{"formula": "substrate-free ZrO₂ film 5 cation layers thick, cut parallel to the (210) plane of the antipolar Pbca crystal", "case": "indices in the a, b, c = 10.1, 5.3, 5.1 Å setting, adsorbate-free", "xc": "r2SCAN+rVV10", "remark": "not checked against measurements", "absolute in-plane polar displacement of the cations with respect to the anions at mid-film [Å]": 0.025, "magnitude of the cation off-centring relative to the anions, perpendicular to the surface, at the centre of the film [Å]": 0.006}
{"formula": "a free-standing (010) film of 6 cation layers cut from monoclinic (P21/c) HfO2", "case": "with 2 × (O replaced by NH) on each face per 26 Å² cell", "xc": "r2SCAN+rVV10", "remark": "not checked against measurements", "absolute in-plane polar displacement of the cations with respect to the anions at mid-film [Å]": 0.049, "magnitude of the cation off-centring relative to the anions, perpendicular to the surface, at the centre of the film [Å]": 0.000}